Simulation summary

| Formula | Symmetry | System | Functional | Remark | Result | measured |
|---|---|---|---|---|---|---|
| ZrAu6Al | P4/mmm, tetragonal | - | DFT (PBEsol) | - | bulk modulus 158 GPa | - |
| Cd2Ga2O5 | R3m, rhombohedral | +5.4% shear strain between [0001] and [11-20] | BEEF-vdW | - | energy relative to the unstrained cell 2.640 meV/atom; shear stress 1.174 GPa | - |
| Ta6FeSb2 | P-62m, hexagonal | - | r²SCAN+rVV10 | - | calculated band gap 0.00 eV | - |
| Sc4InSnC2 | P-6m2, hexagonal | - | DFT (PBEsol) | - | bulk modulus 95 GPa | - |
| Mg2RhAl3 | R-3m | at 10 GPa | HSE06 hybrid DFT | - | density of states within about 0.2 eV of the Fermi level 0.256 states/eV per atom; shear modulus (Hill average) 85.73 GPa; Young's modulus (Hill average) 213.3 GPa; elastic constant C11 239.1 GPa; elastic constant C12 74.49 GPa; elastic constant C13 82.35 GPa | - |
| Sn | P4_32_12, tetragonal | - | HSE06 hybrid DFT | - | calculated band gap 0.46 eV | Sn (α (gray tin)): band gap 0.0 eV |
| Re3Ge | I4/mmm, tetragonal | - | r2SCAN meta-GGA | - | volume 14.6 Å³/atom | - |
| In2ScB2N5 | Cm | on the lattice of In2AlB2N5 | DFT (PBEsol) | doubtful | hole mass (harmonic mean over directions) 1.053 m_e | - |
| NiPt3Te4 | Fmmm, orthorhombic | +1% biaxial strain in the (001) plane | r2SCAN meta-GGA | - | longest distance from Ni to its first shell of neighbours 2.514 Å; strain normal to the (001) plane -0.816 % | - |
| La3LuCu4Sn2 | Amm2, orthorhombic | - | SOGGA | - | density of states within about 0.2 eV of the Fermi level 0.606 states/eV per atom | - |
| SiBi4Se7 | P-3m1 | - | optB88-vdW | - | formation energy -0.28 eV/atom | - |
| MgZrS2 | P6_3/mmc, hexagonal | on the lattice of MgZrSe2 | MACE-MPA-0+D3(BJ) (machine-learned potential) | - | bulk modulus 47 GPa | - |
| C14H18Br2At2N2 | P-1 | at 4.5 GPa | HSE06 hybrid DFT | doubtful: the cell isn't fully relaxed | calculated smallest direct gap 3.213 eV; hole mass (harmonic mean over directions) 1.302 m_e | - |
| BiTe | Fm-3m | - | BEEF-vdW | - | bulk modulus 43 GPa | - |
| NiAg5In4 | C2/m, monoclinic | - | PET-OMat-S (machine-learned potential) | - | bulk modulus 64 GPa | - |
| LaGaTeSe | Pm, monoclinic | - | r2SCAN meta-GGA | - | formation energy -1.42 eV/atom | - |
| C10H4F3NO2S | P2_1/c, monoclinic | - | HSE06+D3(BJ) | - | calculated band gap 3.91 eV | - |
| Ti4Ir2Si3Ge | Cm, monoclinic | - | DFT (PBEsol) | - | formation energy -0.90 eV/atom | - |
| TaZrInAl | P4mm, tetragonal | - | DFT (PBEsol) | without LO-TO splitting | highest zone-center phonon frequency 328 cm-1 | - |
| OsMn2Al3 | P4/mmm | - | SevenNet-0 (machine-learned potential) | - | elastic constant C44 82.31 GPa; Poisson's ratio (Hill average) 0.316 | - |
| rock-salt RbF | - | -2% uniaxial strain along [110] | HSEsol | - | calculated smallest direct gap 7.785 eV | unstrained RbF (Fm-3m): band gap 10.0 eV (approximate value) |
| Sb2S3 | - | freestanding sheet, -1.6% uniaxial strain along a shortest lattice vector | DFT (PBEsol) | - | electron affinity 4.11 eV | - |
| Ag3CoCu6Al2 | Cm, monoclinic | - | HSE03 | - | calculated band gap 0.00 eV | - |
| Sn2GeN | P63/mmc | - | MACE-MPA-0 (machine-learned potential) | - | volume 19.4 Å³/atom | - |
| Mn4Ni5 | I4/mmm | - | r2SCAN meta-GGA | not the ground state | elastic constant C13 96.54 GPa; elastic constant C33 170.5 GPa; elastic constant C44 114.0 GPa; largest spin moment on one atom 3.715 μB; Poisson's ratio (Hill average) 0.272; longitudinal speed of sound in a polycrystal 5.360 km/s | - |
| CuAl8 | I4/mmm | - | r2SCAN meta-GGA | - | bulk modulus 99 GPa | - |
| Ti2CrCoPt2Al2 | Pmmm, orthorhombic | - | PET-OMat-S (machine-learned potential) | - | formation energy -0.65 eV/atom | - |
| Hf2Ge | I4/mcm, tetragonal | +0.8% biaxial strain in the (110) plane | r2SCAN meta-GGA | doubtful | density of states within about 0.2 eV of the Fermi level 0.366 states/eV per atom | - |
| FeCoSi | P3m1, trigonal | +2% biaxial strain in the (11-20) plane, other dimensions held | DFT (PBEsol) | - | mean distance to the nearest neighbour 2.381 Å; shortest distance from Co to its first shell of neighbours 2.357 Å; longest distance from Co to its first shell of neighbours 2.910 Å | - |
| La2S2Te | I4/mmm | - | DFT (PBEsol) | - | formation energy -1.83 eV/atom | - |
| Ba2YNbO6 | Fm-3m, cubic | +2.4% biaxial strain in the (001) plane | DFT-LDA | doubtful | mean electron effective mass 0.67 m_e | - |
| C2Cl4N3P | Cmcm | - | HSE06+D3 | doubtful | mean electron effective mass 4.68 m_e | - |